DFT results

crystal & symmetry & method & electrical resistivity at 300 K [μΩ-cm] \\
\hline
InSn$_{3}$ intermetallic & No. 139 & DFT (PBEsol) & 16.0 \\
BaN2 & I4/mmm & DFT (PBEsol) & 17.2 \\
magnesium scandium sulfide MgScS$_{2}$ & No. 166 & DFT (PBEsol) & 28.8 \\
W$_{4}$Pt intermetallic & No. 166 & DFT (r2SCAN) & 36.9 \\